r²SCAN gives the ordered W₁.₅Mo₁.₅Al (022̄1) surface (No. 155) a WF of 4.28 eV.
r²SCAN gives Nd₂O₃ (No. 164) a hole self-trapping energy of 0.49 eV and a STH level depth of 1.41 eV.
r2SCAN+U predicts that Cu₂Ti₄O₉ (No. 12) has a formation energy per atom of -2.68 eV atom⁻¹.
r²SCAN predicts that Nd2SmPa3O12 (Fddd) has a G of 75 GPa and a Young's modulus of 202 GPa.